Compound, Space group, Case, Functional, Remark, Result
"strontium- and tin-codoped wurtzite GaN, with 4.17% and 4.17% of cation sites occupied, respectively", -, "stress-free, single Ga₄₄Sr₂Sn₂N₄₈ special quasirandom structure, collective polarization reversal through the hexagonal-BN-like intermediate", DFT-LDA, the same calculation in r2SCAN+rVV10 missed its lab check; real films switch at far lower fields, "theoretical intrinsic coercivity from the steepest slope of the polarization-reversal path, forward 39.4 MV/cm; intrinsic E_c from the steepest slope of the path (backward) 38.9 MV/cm"
amorphous In-Ga-Zn-O (In:Ga:Zn = 10:1:1), -, "In atom (bonded to 5 O; 3.44 Å from the defect) at an O vacancy holding one H (charge +1; as H on metal; the missing O was bonded to 3 In and 1 Ga; nearest metals Ga at 1.8 Å, In at 2.2 Å, In at 2.5 Å, In at 2.8 Å and In at 3.6 Å)", HSE06 on r²SCAN geometries, "such values missed their lab check, which had only other elements; a learned potential made the glass; the structure isn't a minimum in HSE06", quadrupole coupling constant C_Q of ¹¹⁵In 180 MHz
amorphous oxide of In and Ga in the atomic ratio 2:1, -, "Ga atom (neighbours O at 1.82, 1.85, 2.09 and 2.10 Å; H at 1.55 Å; nearest metal In at 3.20 Å; 1.55 Å from the defect) at an O vacancy holding one H (charge -1; as H on metal; the missing O was bonded to 1 In and 2 Ga; nearest metals Ga at 1.7 Å, Ga at 1.9 Å, In at 1.9 Å, In at 3.2 Å and In at 3.3 Å)", r2SCAN meta-GGA, "not checked against measurements; a learned potential made the glass; it may ionize in a larger cell; metals trap two of the electrons, and in HSE06 such forms are almost never as stable as charge +1; without the cell's charged background, about 0.2 eV higher per unit of positive charge; with the core hole its sign may differ", Ga 1s BE shift (initial state only) vs. mean Ga BE of the defect-free film -0.20 eV; initial-state Ga 1s core-level binding energy shift relative to the same atom in the defect-free structure -0.33 eV
the reaction CF3CCHC(CF3)O* → CF3CCHC(CF2)O* + F* on Al/Cu-terminated θ-CuAl2(101), -, -, harmonic transition-state theory on rev-vdW-DF2, this method missed its lab check on barriers, "log10 of the forward rate constant in s⁻¹ at 200 °C 10.9; log10 of the forward rate constant in s⁻¹ at 300 °C 11.2; log10 of the forward rate constant in s⁻¹ at 400 °C 11.4; log10(k_rev/s⁻¹) at 300 °C, per site at unit coverages -1.3"
third transition state in the aqueous cleavage of the Si-O bond of Si(CH3)2(OH)-OSi(OH)3 (a cluster model of a low-k organosilicate) by H2PO4⁻, -, "3 further explicit waters, etchant at 1 mol/L, associative path; at this point: Si-O breaks and 2 H transfers", ωB97M-V/SMD//B3LYP-D4, -, Si–O(leaving group) Wiberg bond index 0.32; IAO-derived charge of the silicon center 1.66 e; IAO-derived partial atomic charge on the O being displaced -1.01 e
"V_O plus 2 N replacing 2 neighboring O, near the a-SiO₂/a-InGaZnO₄ heterointerface", -, "depth in a-InGaZnO₄ = 0.8 Å, relative to interface 1", HSE06 hybrid DFT, one site in one model; a metastable level; involves a charge at which two N have bonded as N2 or its anion; includes a wider rearrangement of the stack; an unsure charge correction; this method missed its lab check, "ε(+6/+5) − E_VBM, a-InGaZnO₄ 2.21 eV; ε(+3/+2) − E_VBM, a-InGaZnO₄ 2.05 eV"
clean Si(001)-2×1, -, "band of the Si-H stretch of SiH bonded to Ge and two Si (one mode per cell) at the reacting site after the step SiHCl3(g) → SiCl3* + H* (at the two atoms of one dimer (bare Si and bare Ge)), 2.4 nm² cell", r²SCAN+rVV10, not checked against measurements; the product may have lower forms, I_IR per cell (E ⊥ surface) 7.9 km/mol
orthorhombic Si₂N₂O, "Cmc2₁, #36", "nickel on the silicon site, spin-polarized, total moment 5 μB at charge state +1 and 4 μB at charge state 0", HSE06 hybrid DFT, the spin is unsure; such values missed their lab check, "Franck–Condon relaxation energy in charge state +1 after a vertical transition from charge state 0 0.69 eV; HR factor, q = +1, starting at the q = 0 geometry 12; effective vibrational energy ħΩ of the charge +1 state along the +1/0 configuration coordinate 44 meV; Franck–Condon relaxation energy in charge state 0 after a vertical transition from charge state +1 0.78 eV; HR factor, q = 0, starting at the q = +1 geometry 13; effective vibrational energy ħΩ of the charge 0 state along the +1/0 configuration coordinate 50 meV"
α-Al₂O₃, -, "technetium on the aluminum site, charge 0, spin 1, about C1 symmetry, nucleus: Al with 6 O at 1.85 to 1.96 Å, 2.84 Å from the atom with the most spin", PBEsol on HSE06 geometries, the isotropic part lacks core polarization, isotropic ²⁷Al HFCC 7.84 MHz; ²⁷Al dipolar hyperfine coupling b (A_∥ = a_iso + 2b) 0.82 MHz
fluorine substituting for oxygen in amorphous gallium zinc oxide with Ga:Zn = 1:5, -, at an O site with original bond lengths of 1.80 and 1.82 Å (Ga–O) and 1.96 Å (Zn–O), HSE06 (relaxed in HSE06), a learned potential made the glass; not checked against measurements; one site in one model; includes a lasting rearrangement of the glass, "Fermi level, counted upwards from the conduction band minimum, at which the ion takes two electrons and parts into a neutral O vacancy and a distant ion (charge +1) 0.38 eV"
amorphous In-Ga-Zn-O (In:Ga:Zn = 2:1:2), -, metal with a share of the trapped electrons at an O vacancy (charge 0), HSE06 ΔSCF on r²SCAN geometries, not checked against measurements; a learned potential made the glass; some sites may ionize in a larger cell, "avg. ΔBE(In 3d) (5 sites bonded to 5 O, vs. mean In BE of the defect-free film) -0.45 eV"
amorphous oxide of Ga and Zn in the atomic ratio 5:1, -, "Ga atom (bonded to 4 O and 1 H; to 4 O without the defect; 2.05 Å from the defect) at interstitial H (charge -1; as H on metal; nearest metals Ga at 1.6 Å, Ga at 2.1 Å, Ga at 2.5 Å, Ga at 3.0 Å and Ga at 3.7 Å)", r2SCAN meta-GGA, "such values missed their lab check; a learned potential made the glass; usually not the lowest form at this charge; includes a lasting rearrangement of the glass; the sign means little, as η is near 1", gallium-71 quadrupolar coupling C_Q 13.5 MHz; asymmetry parameter of the nuclear quadrupole interaction 0.99
S-substituted polar orthorhombic ZrO₂ (Pca2_1) with S on 6.25% of the anion sites, -, "zero stress, Zr₃₂O₆₀S₄ supercell, homogeneous switching via Pbcm with O atoms crossing the cation planes", r²SCAN+rVV10, -, V_TS per cation 34.52 Å^3; calculated E_gap (at the transition state) 2.76 eV
"GaN(101̄0):F,H (one F per top Ga, one H per top N) with 6.1 N nm⁻² each swapped for 3 F", -, surface unit cell of 0.99 nm², HSE06//r²SCAN+rVV10, -, E_HOMO of the slab's top half (vs. vacuum level) -9.43 eV; LUMO energy of the top half of the slab with respect to the vacuum level -5.25 eV
amorphous In-Ga-Zn-O (In:Ga:Zn = 1:1:2), -, "Ga atom (bonded to 4 O; 3.27 Å from the defect) at an O vacancy holding two H (charge +2; as one H on metal and a hydroxyl; the missing O was bonded to 2 In and 2 Zn; nearest metals Zn at 1.9 Å, In at 2.2 Å, In at 2.5 Å, Zn at 2.6 Å and Ga at 3.3 Å)", r2SCAN meta-GGA, "not checked against measurements; a learned potential made the glass; without the cell's charged background, about 0.2 eV higher per unit of positive charge; with the core hole its sign may differ", Ga 1s BE shift (initial state only) vs. mean Ga BE of the defect-free film 0.04 eV; initial-state Ga 1s core-level binding energy shift relative to the same atom in the defect-free structure 0.11 eV
Al on Ti's site in amorphous Ti42C17N41, -, mean over sites, RPBE on r²SCAN geometries, not checked against measurements; a learned potential made the glass; only 2 sites gave a value; sites were chosen for an easy hop of the host's atom, "dopant–vacancy pair binding energy, adjacent Ti vacancy, positive if attractive 0.18 eV; activation energy of the vacancy hop relative to that of Ti itself (difference in barriers minus vacancy binding) -0.64 eV"
oxygen vacancy near the interface between Al₂O₃ and In-terminated InP(001), -, "5.8 Å into the amorphous Al2O3 from interface 1, the upper cation-terminated (001) face of InP against Al2O3, total charge +1, reaction: H in the O vacancy → the vacancy + H on a nearby anion", HISS, one path at one site in one model; the products have a lower arrangement; not checked against measurements, "reverse barrier 0.20 eV; energy difference between final and initial states, E_f − E_i 2.24 eV"
uncoated AlN(101̄0) substrate, -, "ordered monolayer of the sulfonic acid C12H26O3S (R-SO3H → RSO3* + H*, R = dodecyl, H* on a surface anion), 2-molecule cell, 4.32 molecules/nm²", rev-vdW-DF2, not checked against measurements, "monolayer formation energy per molecule from the uncoated substrate and the vapor (negative values favorable) -5.23 eV; ΔE_rxn per unit area (vs uncoated surface + gas, negative if exothermic) -22.6 eV/nm²"
densified glassy SiO₂, -, "reaction Si-O + HCl → Si-Cl + H-O of one molecule with one Si-O bond, attack on Si bonded to 4 O, cleaving one 1.65 Å bond to O that bridges 2 Si at 123°, site chosen for low product energy", r²SCAN on r²SCAN+rVV10 geometries, not checked against measurements; the glass is a bond-switching model, E(pre-reaction complex) − E(empty glass) − E(free molecule) 0.83 eV
bilayer of BiTeCl (Te-Bi-Cl from the bottom) sliding from AbC AcB to AbC BaC stacking, -, "registry given bottom first, anions in caps", r²SCAN+rVV10, not checked against measurements, sliding energy barrier per unit cell out of AbC AcB stacking 16.49 meV per unit cell; ideal interlayer shear strength for sliding from AbC BaC stacking 327 MPa
a (100) superlattice of anatase TiO2 and GeO2, -, "3 and 1 cation planes in turn, stress-free, space group Pmma, the ideal anatase cell's axes", PBEsol on r²SCAN+rVV10 geometries, not checked against measurements, average Born effective charge of Ti along the a axis 6.00 e; mean Born effective charge Z*_bb of Ti 6.44 e; ⟨Z*_cc⟩ of Ti 5.47 e; average Born effective charge of Ge along the a axis 5.05 e; mean Born effective charge Z*_bb of Ge 4.30 e; ⟨Z*_cc⟩ of Ge 4.50 e
monoclinic HfO2, P21/c, "Sn on Hf's site next to interstitial O, charge -1, spin 1/2, about C1 symmetry, nucleus: O with 2 O at 2.04 to 2.31 Å and 3 Hf at 2.10 to 2.34 Å, part of the defect and with the most spin", PBEsol on HSE06 geometries, this charge is never the stable one, isotropic part of the ¹⁷O hyperfine tensor -34.8 MHz; ¹⁷O anisotropic hfi parameter (A∥ − a)/2 -83.9 MHz; ¹⁷O quadrupole coupling constant -7.15 MHz; Voronoi spin population of the atom 0.528 electrons
amorphous In-Ga oxide (In:Ga = 1:1), -, "Ga atom (bonded to 4 O; 3.48 Å from the defect) at interstitial H (charge -1; as H on metal; nearest metals In at 1.8 Å, In at 2.0 Å, Ga at 3.1 Å, Ga at 3.5 Å and Ga at 3.7 Å)", r2SCAN meta-GGA, such values missed their lab check; a learned potential made the glass; usually not the lowest form at this charge, gallium-71 quadrupolar coupling C_Q 22.2 MHz; asymmetry parameter of the nuclear quadrupole interaction 0.58
InAs (F-43m) with N on 6.25% of the As sites (1.1×10²¹ cm⁻³), -, "periodic array of neutral dopants, at the undoped r2SCAN+rVV10 lattice, no spin-orbit coupling", HSE06 on r²SCAN geometries, not checked against measurements; the doped cell is a semimetal, "CB group velocity divided by that of the pristine host, corrected for supercell folding and taken at the level one electron per impurity atom would reach 1.01; spectral weight of the unfolded conduction band at the hypothetical E_F for n = N_dopant 63 %; projection of the conduction band onto N atoms at the Fermi energy for one electron per dopant atom 7.5 %; projected weight of the undoped conduction band on the atom to be replaced, at the level one electron per dopant would reach 3.3 %"